First-principles data

Within r2SCAN-D4//ωB97X-D3(BJ) (ωB97X-V for some structures), the gas-phase reaction MoOCl4 + cyclo[CH2SiH2CH2SiH2] → MoO(CH2SiH2CH2SiH2Cl)Cl3 (second reactant: a molecular model of a carbosilane ring of two Si; surface modeled: a low-k organosilicate) (remark: not checked against measurements) is found to have an activation enthalpy at 298 K relative to the separated reactants on the singlet surface of 109.9 kJ mol⁻¹.
Within CCSD(T)//PBE0-D3(BJ), the gas-phase reaction RuCpEt(CO)2 + H2O → RuCp(OH)(CO)2 + C2H6 (remark: not checked against measurements; the barrier from the reactants' complex may be much higher) is found to have a one-step enthalpic barrier at 298 K, measured from the isolated reactants of 222.0 kJ mol⁻¹.
the gas-phase reaction InH2(NiPr2) → InH + HNiPr2 was studied in PBE0-D3(BJ) (remark: not checked against measurements), where its single-step enthalpy barrier at 298 K equals 185.5 kJ mol⁻¹ and its ΔS‡ (298 K, 1 bar), one step equals 7 J/(mol K).
the gas-phase reaction Al(acac)Cl2 → Al(CH3)Cl2 + CH3C(O)CHCO (acac: acetylacetonate) was studied in rev-vdW-DF2//PBE0-D3(BJ) (remark: the same calculation in ωB97M-V missed its lab check on main-group barriers; the saddle lies below the separated products; a bond opens before this saddle, over an unknown barrier), where its single-step activation enthalpy at 298 K equals 258.0 kJ mol⁻¹.
the gas-phase reaction ZnHCl → Zn + HCl was studied in ωB97M(2)//PBE0-D3(BJ) (remark: not checked against measurements; the program warned about an electronic state), where its single-step enthalpy barrier at 298 K equals 298.0 kJ mol⁻¹.
Within ωB97M(2)//PBE0-D3(BJ), the gas-phase reaction InCl2(NHiPr) → InCl2(NH2) + propene (remark: not checked against measurements) is found to have a single-step enthalpy barrier at 298 K of 285.0 kJ mol⁻¹.
Within PW6B95-D3(BJ)//ωB97X-D3(BJ), the gas-phase oxygen transfer OsO4 + CO → OsO3 + CO2 (remark: the same calculation in ωB97M-V missed its lab check on activation energies; spin-contaminated) is found to have an activation enthalpy at 298 K relative to the separated reactants on the singlet surface of 149.2 kJ mol⁻¹.
the gas-phase reaction Sc(Me-amd)Cp2 → Sc(CH3NC(CH2)NCH3)Cp + CpH (Me-amd: N,N'-dimethylacetamidinate) was studied in rev-vdW-DF2//PBE0-D3(BJ) (remark: the same calculation in ωB97M-V missed its lab check on main-group barriers; the saddle lies below the separated products), where its single-step activation enthalpy at 298 K equals 190.4 kJ mol⁻¹.
Within CCSD(T)//PBE0-D3(BJ), the gas-phase reaction InMe2(O2CH) → InHMe2 + CO2 (remark: not checked against measurements) is found to have a single-step enthalpy barrier at 298 K of 155.7 kJ mol⁻¹.
Within r2SCAN-D4//ωB97X-D3(BJ), the gas-phase protolysis CoCp2 + HCl → CoCpCl + CpH (remark: the same calculation in ωB97M-V missed its lab check on activation energies; a lower saddle may exist) is found to have a 298 K activation enthalpy for the doublet channel measured from the separated-reactant asymptote of 70.4 kJ mol⁻¹.
the gas-phase reaction BiMe3 + HF → BiMe2F + CH4 was studied in CCSD(T)//PBE0-D3(BJ) (remark: not checked against measurements; the barrier from the reactants' complex may be much higher), where its one-step enthalpic barrier at 298 K, measured from the isolated reactants equals 112.2 kJ mol⁻¹.
the gas-phase reaction GeCl3(NHiPr) → GeCl3(NH2) + propene was studied in CCSD(T)//PBE0-D3(BJ) (remark: not checked against measurements), where its single-step enthalpy barrier at 298 K equals 288.2 kJ mol⁻¹.
Within ωB97M-V//ωB97X-D3(BJ), the gas-phase reaction MoOF4 + cyclo[NHSiH2NHSiH2] → MoO(NHSiH2NHSiH2F)F3 (second reactant: a molecular model of a silazane ring of two Si; surface modeled: silicon nitride) (remark: not checked against measurements; a structure keeps a stray imaginary mode) is found to have an activation enthalpy at 298 K relative to the separated reactants on the singlet surface of -42.0 kJ mol⁻¹.
the gas-phase reaction MoH2Cp2 + SiF(OSiH3)3 → MoHCp2F + SiH(OSiH3)3 (second reactant: a molecular model of a fluoride; surface modeled: silica) was studied in r2SCAN-D4//ωB97X-D3(BJ) (remark: not checked against measurements), where its activation enthalpy at 298 K relative to the separated reactants on the singlet surface equals 169.5 kJ mol⁻¹.
Within PBE0-D3(BJ), the gas-phase reaction WO2F2 + NH3 → WO2F(NH2) + HF (remark: not checked against measurements; the saddle lies below the separated products; the barrier from the reactants' complex may be much higher) is found to have a one-step enthalpic barrier at 298 K, measured from the isolated reactants of 26.4 kJ mol⁻¹ and an entropy change from separated reactants to the transition state of one step (298 K, 1 bar) of -146 J/(mol K).
Within r2SCAN-D4//ωB97X-D3(BJ), the gas-phase ligand exchange CuCl + SiH2Cl2 → CuH + SiHCl3 (remark: not checked against measurements; the saddle lies below the separated products) is found to have an activation enthalpy at 298 K relative to the separated reactants on the singlet surface of -30.2 kJ mol⁻¹.
the gas-phase reaction AlCl2(OEt) → AlHCl2 + MeCHO was studied in ωB97M(2)//PBE0-D3(BJ) (remark: not checked against measurements; the saddle lies below the separated products), where its single-step enthalpy barrier at 298 K equals 145.8 kJ mol⁻¹.
Within r2SCAN-D4//PBE0-D3(BJ), the gas-phase reaction Si(nPr)4 → SiH(nPr)3 + propene (remark: not checked against measurements) is found to have a single-step enthalpy barrier at 298 K of 327.4 kJ mol⁻¹.
the gas-phase reaction BCl2(NHiPr) → BCl2(NH2) + propene was studied in ωB97M-V//PBE0-D3(BJ) (remark: not checked against measurements), where its single-step enthalpy barrier at 298 K equals 322.9 kJ mol⁻¹, its ΔG^‡ for one step at 298 K, 1 bar equals 319 kJ mol⁻¹, its ΔG^‡ for one step at 500 K, 1 bar equals 317 kJ mol⁻¹ and its ΔG^‡ for one step at 700 K, 1 bar equals 314 kJ mol⁻¹.
Within ωB97M-V//PBE0-D3(BJ), the gas-phase reaction B(NEtMe)3 + HF → BF(NEtMe)2 + HNEtMe (remark: not checked against measurements; the barrier from the reactants' complex may be much higher) is found to have a one-step enthalpic barrier at 298 K, measured from the isolated reactants of 40.1 kJ mol⁻¹, a ΔG‡ (298 K, 1 bar), one step, relative to separated reactants of 84 kJ mol⁻¹, a ΔG‡ (500 K, 1 bar), one step, relative to separated reactants of 114 kJ mol⁻¹ and a ΔG‡ (700 K, 1 bar), one step, relative to separated reactants of 144 kJ mol⁻¹.
the gas-phase reaction MoF6 + Si(CH3)(OSiH3)3 → Mo(CH3)F5 + SiF(OSiH3)3 (second reactant: a molecular model of a methyl; surface modeled: a low-k organosilicate) was studied in PBE0-D3(BJ)//ωB97X-D3(BJ) (remark: not checked against measurements), where its activation enthalpy at 298 K relative to the separated reactants on the singlet surface equals 195.9 kJ mol⁻¹.
the gas-phase reaction Bi(NMe2)3 + NH3 → Bi(NH2)(NMe2)2 + HNMe2 was studied in ωB97M-V//PBE0-D3(BJ) (remark: not checked against measurements; the barrier from the reactants' complex may be much higher), where its one-step enthalpic barrier at 298 K, measured from the isolated reactants equals 57.3 kJ mol⁻¹, its ΔG‡ (298 K, 1 bar), one step, relative to separated reactants equals 102 kJ mol⁻¹, its ΔG‡ (500 K, 1 bar), one step, relative to separated reactants equals 133 kJ mol⁻¹ and its ΔG‡ (700 K, 1 bar), one step, relative to separated reactants equals 162 kJ mol⁻¹.
Within PBE0-D3(BJ), the gas-phase reaction MoI3 + NH3 → MoI2(NH2) + HI (remark: not checked against measurements; the barrier from the reactants' complex may be much higher) is found to have a one-step enthalpic barrier at 298 K, measured from the isolated reactants of 62.0 kJ mol⁻¹ and an entropy change from separated reactants to the transition state of one step (298 K, 1 bar) of -131 J/(mol K).
the gas-phase reaction MoO2Br2 + SiH(OSiH3)3 → MoH(O)(OSi(OSiH3)3)Br2 (second reactant: a molecular model of a hydride; surface modeled: silica) was studied in ωB97M-V//ωB97X-D3(BJ) (remark: not checked against measurements), where its activation enthalpy at 298 K relative to the separated reactants on the singlet surface equals 64.8 kJ mol⁻¹.
the gas-phase reaction LuEt3 → LuHEt2 + C2H4 was studied in ωB97M(2)//PBE0-D3(BJ) (remark: not checked against measurements; the saddle lies below the separated products), where its single-step enthalpy barrier at 298 K equals 76.8 kJ mol⁻¹.
the gas-phase reaction AlMe2(NEtMe) → AlHMe2 + MeN=CHMe was studied in PBE0-D3(BJ) (remark: not checked against measurements; the saddle lies below the separated products), where its single-step enthalpy barrier at 298 K equals 138.2 kJ mol⁻¹ and its ΔS‡ (298 K, 1 bar), one step equals -14 J/(mol K).
the gas-phase abstraction pathway from AlH(CH3)2 + OH to Al(CH3)2 + H2O was studied in PW6B95-D3(BJ)//ωB97X-D3(BJ) (remark: the same calculation in ωB97M-V missed its lab check on activation energies; the saddle lies below the separated products), where its 298 K activation enthalpy for the doublet channel measured from the separated-reactant asymptote equals -156.0 kJ mol⁻¹.
the gas-phase reaction TaEt5 + NH3 → TaEt4(NH2) + C2H6 was studied in CCSD(T)//PBE0-D3(BJ) (remark: not checked against measurements; the barrier from the reactants' complex may be much higher), where its one-step enthalpic barrier at 298 K, measured from the isolated reactants equals 39.3 kJ mol⁻¹.
the gas-phase reaction Ti(iPr)(OMe)3 → TiH(OMe)3 + propene was studied in CCSD(T)//PBE0-D3(BJ) (remark: not checked against measurements), where its single-step enthalpy barrier at 298 K equals 147.6 kJ mol⁻¹.
the gas-phase reaction Hf(N(CH3)2)3Cp + HOSiH2OSiH2OH → Hf(OSiH2OSiH2OH)(N(CH3)2)3 + CpH (second reactant: a molecular model of a pair of neighbouring silanols; surface modeled: silica) was studied in ωB97M-V//ωB97X-D3(BJ) (remark: not checked against measurements; a proton relay through the neighboring OH wasn't searched, and can be far lower; another of the model's groups binds in the highest saddle, which may lie too low), where its activation enthalpy at 298 K relative to the separated reactants on the singlet surface equals 10.3 kJ mol⁻¹.
the gas-phase reaction InEt3 + H2S → InEt2(SH) + C2H6 was studied in ωB97M(2)//PBE0-D3(BJ) (remark: not checked against measurements; the barrier from the reactants' complex may be much higher), where its one-step enthalpic barrier at 298 K, measured from the isolated reactants equals 31.3 kJ mol⁻¹.
Within ωB97M(2)//PBE0-D3(BJ), the gas-phase reaction HfCp2Me2 + NH3 → HfCpMe2(NH2) + CpH (remark: not checked against measurements; the barrier from the reactants' complex may be much higher) is found to have a one-step enthalpic barrier at 298 K, measured from the isolated reactants of 154.3 kJ mol⁻¹.